First-principles data

Calculations on a near-interfacial O_i defect in the SiO<sub>2</sub>-on-4H-SiC(1-100) structure (0.1 Å into the amorphous SiO2 from interface 2, bonded to 1 C + 2 Si at charge +2, bonded to 2 Si at charge -2) with hybrid DFT (HSE06) (remark: one site in one model; this method missed its lab check) yield a vertical level above valence band of 4H-SiC (charge +2 to +1) of 1.32 eV, a relaxation energy after the vertical transition (charge +2 to +1) of 1.05 eV and a mass-weighted displacement ΔQ between the charge states (+2/+1) of 1.7 amu^½ Å.